formula; space group; system; method; surface formation energy [J m-2]
Ni₂CoMo₃Si₃; Imm2; (100)-oriented surface, d_slab = 7.4 Å; r2SCAN+rVV10; 2.22